Simulation summary

At the ωB97X-D3(BJ) level, the reactant complex of the gas-phase protolysis Pt(CH3)(cod)Cl + HCl → Pt(cod)Cl2 + CH4 (singlet; cod: 1,5-cyclooctadiene) shows a distance between the Pt and C atoms whose bond is broken in the reaction of 2.04 Å, a MBO of the Pt–C bond that breaks in the reaction of 0.94, a distance between the H and Cl atoms whose bond is broken in the reaction of 1.30 Å, a MBO of the H–Cl bond that breaks in the reaction of 0.89, a separation of the platinum and chlorine atoms between which the reaction forms a bond of 3.69 Å and a Mayer bond order of the new Pt–Cl bond made by the reaction of 0.07.
At the ωB97X-D3(BJ) level, the transition state of the gas-phase protolysis Pt(MeCp)(CH3)F2 + HF → Pt(MeCp)F3 + CH4 (singlet path) shows a length of the breaking Pt–C bond of 2.24 Å, a Mayer bond order (MBO) of the Pt–C bond being broken of 0.51, a length of the breaking H–F bond of 1.33 Å, a Mayer bond order (MBO) of the H–F bond being broken of 0.29, an interatomic distance R(Pt-F) of the incipient bond of 2.11 Å and a Mayer bond index for the forming Pt-F bond of 0.38.
According to ωB97X-D3(BJ), the gas-phase insertion Pt(CH3)2(cod) + SiHCl → Pt(SiHClCH3)(CH3)(cod) (cod: 1,5-cyclooctadiene) has a r(Pt···C) in the product (cleaved bond) of 3.49 Å, a MBO(Pt···C) for the cleaved bond in the product of 0.00, a r_Pt–Si (new bond, product geometry) of 2.29 Å, a Mayer bond index for the Pt-Si bond formed in the product of 0.93, a r_Si–C (new bond, product geometry) of 1.87 Å and a Mayer bond index for the Si-C bond formed in the product of 1.12.
According to ωB97X-D3(BJ), the gas-phase ligand exchange Pt(MeCp)Me3 + TiCl4 = Pt(MeCp)Me2Cl + Ti(CH3)Cl3 has a R_Pt–C (reacting bond in reactant 1) of 2.05 Å, a Mayer bond order of the reacting Pt-C bond in the first reactant of 0.95, a Hirshfeld charge q_Pt in reactant 1 of 0.49 e, a Ti–Cl bond length (reacting bond, second reactant) of 2.16 Å, a Mayer bond order of the reacting Ti-Cl bond in the second reactant of 1.20 and a charge on the titanium centre in the second reactant by Hirshfeld partitioning of 0.42 e.